DFT results

At the r2SCAN level, polar orthorhombic (Pca21) HfO2 with Ce on 3.12% of the cation sites (stress-free, one quasi-random Hf31CeO64 cell, uniform polarization reversal through the tetragonal structure) (remark: not checked against measurements) shows a polarization reversal barrier of 77.6 meV per formula unit, a reaction energy of polarization switching, E_final − E_initial, without dopant rearrangement of -0.1 meV per formula unit and a P_s along c (ΔP/2) of 50.9 μC/cm2.
According to HSE06 on r2SCAN+rVV10 geometries, Hf0.5Zr0.5O2:Gd (Pca2₁, 6.25% cation-site substitution, 1.56% of O sites vacant for charge balance) ((001) film, equibiaxial strain -2%, one SQS realization (Hf15Zr15Gd2O63), lowest unconstrained path found for polarization switching in 32 f.u.) (remark: not checked against measurements; the path passes a structure below both polar states) has a polarization reversal barrier of 30.7 meV per formula unit.
According to r2SCAN, wurtzite Al0.75Sc0.25N with Ga on 16.7% of the cation sites ((0001) film at -3% biaxial strain, one quasi-random Al28Sc12Ga8N48 cell, uniform polarization reversal through the layered hexagonal structure) (remark: not checked against measurements) has a polarization reversal barrier of 569.0 meV per formula unit and a reaction energy of polarization switching, E_final − E_initial, without dopant rearrangement of 4.6 meV per formula unit.
At the LDA level, polar orthorhombic (Pca21) ZrO2 with La on 6.25% of the cation sites and compensating vacancies on 1.56% of the O sites, with the dopants filling adjacent cation planes in turn, normal to the polar phase's c axis (stress-free, Zr30La2O63 cell, uniform polarization reversal through the tetragonal structure) (remark: not checked against measurements) shows a polarization reversal barrier of 43.1 meV per formula unit, a reaction energy of polarization switching, E_final − E_initial, without dopant rearrangement of 36.9 meV per formula unit and a P_s along c (ΔP/2) of 53.1 μC/cm2.
At the LDA level, ZrO2:Mg (Pca2₁, 3.12% cation-site substitution, 1.56% of O sites vacant for charge balance) (Zr31MgO63 SQS (one configuration), (001) film strained biaxially by -2%, collective polarization reversal, anions crossing the cation planes, Pbcm-mediated) (remark: not checked against measurements) shows a polarization reversal barrier of 127.5 meV per formula unit, a reaction energy of polarization switching, E_final − E_initial, without dopant rearrangement of -0.1 meV per formula unit and a P_s along c (ΔP/2) of 65.6 μC/cm2.
At the HSE06 on r2SCAN+rVV10 geometries level, HfO2:Mg (Pca2₁, 3.12% cation-site substitution, 1.56% of O sites vacant for charge balance) ((001) film, equibiaxial strain -1%, one SQS realization (Hf31MgO63), lowest unconstrained path found for polarization switching in 32 f.u.) (remark: not checked against measurements; the path passes a structure below both polar states) shows a polarization reversal barrier of 34.1 meV per formula unit.
At the r2SCAN+rVV10 level, Ti-alloyed polar Pca2₁ Hf0.5Zr0.5O2 with Ti on 6.25% of cation sites (Hf15Zr15Ti2O64 SQS (one configuration), (001) film strained biaxially by -1%, collective polarization reversal, anions crossing the cation planes, Pbcm-mediated) (remark: not checked against measurements) shows a polarization reversal barrier of 131.6 meV per formula unit, a reaction energy of polarization switching, E_final − E_initial, without dopant rearrangement of 0.4 meV per formula unit and a P_s along c (ΔP/2) of 66.7 μC/cm2.
According to LDA, wurtzite AlN with B on 16.7% of the cation sites ((0001) film at -1% biaxial strain, one quasi-random Al40B8N48 cell, uniform polarization reversal through the layered hexagonal structure) (remark: not checked against measurements) has a polarization reversal barrier of 410.3 meV per formula unit and a reaction energy of polarization switching, E_final − E_initial, without dopant rearrangement of 1.1 meV per formula unit.
According to PBEsol, polar orthorhombic (Pca21) HfO2 with Ce on 6.25% of the cation sites (stress-free, one quasi-random Hf30Ce2O64 cell, uniform polarization reversal with the polar and spacer layers swapping roles) (remark: not checked against measurements; another path to the same state is lower) has a polarization reversal barrier of 82.2 meV per formula unit.
At the r2SCAN level, Hf0.5Zr0.5O2:Sc (Pca2₁, 6.25% cation-site substitution, 1.56% of O sites vacant for charge balance) ((001) film, equibiaxial strain -1%, one SQS realization (Hf15Zr15Sc2O63), lowest unconstrained path found for polarization switching in 32 f.u.) (remark: not checked against measurements; the path passes a structure below both polar states) shows a polarization reversal barrier of 30.7 meV per formula unit.
According to PBEsol, layer-ordered wurtzite GaN with Sc on 50% of cation sites, filling one basal plane after the next adjacent one (free of stress, Ga24Sc24N48 per cell, coherent 180° polarization switching through the hexagonal layered form) (remark: not checked against measurements) has a polarization reversal barrier of 87.9 meV per formula unit and a reaction energy of polarization switching, E_final − E_initial, without dopant rearrangement of 0.0 meV per formula unit.
According to r2SCAN, Mg-Hf co-doped wurtzite AlN with 25% Mg and 25% Hf on the cation sites (zero stress, single Al24Mg12Hf12N48 SQS, homogeneous polarization switching via the nonpolar h-BN-like phase) (remark: not checked against measurements) has a polarization reversal barrier of 45.6 meV per formula unit, a reaction energy of polarization switching, E_final − E_initial, without dopant rearrangement of -4.7 meV per formula unit and a P_s along c (ΔP/2) of 102.6 μC/cm2.
At the HSE06 on r2SCAN+rVV10 geometries level, ZrO2:(Al,F) in the polar Pca2₁ phase, 3.12% cation-site Al and 1.56% anion-site F (zero stress, one Zr31AlO63F SQS supercell, coherent switching path through the t-phase) (remark: not checked against measurements) shows a polarization reversal barrier of 36.1 meV per formula unit.
At the LDA level, Ce-alloyed polar Pca2₁ ZrO2 with Ce on 6.25% of cation sites ((111)-oriented film at -3% epitaxial strain, biaxial, one Zr30Ce2O64 special quasirandom structure, uniform switching in which polar layers become spacers and vice versa) (remark: not checked against measurements) shows a polarization reversal barrier of 7.9 meV per formula unit, a reaction energy of polarization switching, E_final − E_initial, without dopant rearrangement of 0.0 meV per formula unit and a P_s along c (ΔP/2) of 56.2 μC/cm2.
At the r2SCAN+rVV10 level, polar orthorhombic (Pca21) HfO2 with Si on 6.25% of the cation sites ((001) film at 0% biaxial strain, one quasi-random Hf30Si2O64 cell, uniform polarization reversal through the tetragonal structure) (remark: not checked against measurements; the tetragonal structure is distorted) shows a polarization reversal barrier of 32.8 meV per formula unit, a reaction energy of polarization switching, E_final − E_initial, without dopant rearrangement of 16.3 meV per formula unit and a P_s along c (ΔP/2) of 41.6 μC/cm2.
According to r2SCAN+rVV10, polar orthorhombic HfO2 (space group Pca2_1) with 3.12% of the cations replaced by La and 3.12% by Nb (zero stress, single Hf30LaNbO64 SQS cell, homogeneous polarization switching with polar and spacer layers interchanged) (remark: not checked against measurements; another path to the same state is lower) has a polarization reversal barrier of 79.6 meV per formula unit.